{"formula": "La/Nb co-substituted Pca2₁ HfO₂ (La on 3.12% of cation sites, Nb on 3.12% of cation sites)", "case": "σ = 0, Hf₃₀LaNbO₆₄ SQS (one configuration), homogeneous P reversal through Pbcm, O anions traversing the metal planes", "xc": "DFT (r2SCAN)", "remark": "the same calculation in r2SCAN+rVV10 missed its lab check; real films switch at far lower fields", "intrinsic E_c from the steepest slope of the path (forward) [MV/cm]": 18.4, "intrinsic coercive field for backward switching, from the steepest slope of the energy path [MV/cm]": 19.0}
{"formula": "magnesium-doped Hf₀.₅Zr₀.₅O₂ in the polar Pca2_1 phase, Mg on 3.12% of cation sites with compensating V_O on 1.56% of O sites", "case": "(001) epitaxial film, biaxial strain of 0%, alloy modelled by one Zr₁₆Hf₁₅MgO₆₃ SQS, spatially uniform switching by oxygen transit through the metal planes, via Pbcm", "xc": "DFT-PBEsol", "remark": "the same calculation in r2SCAN+rVV10 missed its lab check; real films switch at far lower fields", "intrinsic E_c from the steepest slope of the path (forward) [MV/cm]": 16.2, "intrinsic coercive field for backward switching, from the steepest slope of the energy path [MV/cm]": 16.1}
{"formula": "wurtzite Al0.75Sc0.25N with In on 12.5% of the cation sites", "case": "stress-free, one quasi-random Al30Sc12In6N48 cell, uniform polarization reversal through the layered hexagonal structure", "xc": "DFT-PBEsol", "remark": "the same calculation in r2SCAN+rVV10 missed its lab check; real films switch at far lower fields", "intrinsic E_c from the steepest slope of the path (forward) [MV/cm]": 15.9, "intrinsic coercive field for backward switching, from the steepest slope of the energy path [MV/cm]": 15.9}
{"formula": "polar orthorhombic (Pca21) ZrO2 with Si on 6.25% of the cation sites", "case": "(001) film at -1% biaxial strain, one quasi-random Zr30Si2O64 cell, uniform polarization reversal through the tetragonal structure", "xc": "DFT (LDA)", "remark": "the same calculation in r2SCAN+rVV10 missed its lab check; real films switch at far lower fields", "intrinsic E_c from the steepest slope of the path (forward) [MV/cm]": 10.4, "intrinsic coercive field for backward switching, from the steepest slope of the energy path [MV/cm]": 14.4}